Calculated properties

formula  case  functional  remark  result
fluorinated wurtzite ZnO(10-10) (F coverage 11.9 nm⁻²)  surface Zn atom (bonded to O and 2 F, and to N of the adsorbate; 0.2 Å below the adsorbate-free surface's top heavy atom) beside intact adsorbed pyridine, 0.75 nm⁻² coverage  HSE06 ΔSCF on r2SCAN+rVV10 geometries  its lab check passed, but had no case like this; the surface is metastable, as it has a lower form; a bond of the surface opens  Zn 2p3/2 binding energy shift relative to the substrate peak 0.42 eV
bare zinc-blende ZnS(110)  surface Zn atom (bonded to 3 S, and to N of the adsorbate; 0.2 Å below the adsorbate-free surface's top heavy atom) beside intact adsorbed aniline, 0.82 nm⁻² coverage  r2SCAN ΔSCF on r2SCAN+rVV10 geometries  its lab check passed, but had no case like this  Zn 2p3/2 binding energy shift relative to the substrate peak -0.21 eV; initial-state term of ΔEB(Zn 2p3/2) relative to the substrate line -0.45 eV; final-state term of ΔEB(Zn 2p3/2) relative to the substrate peak 0.24 eV